Computed values

BaPdP (P63/mmc), (11-20) surface, 10.4 Å film
functional: r2SCAN+SOC
surface energy per unit area: 0.88 J m-2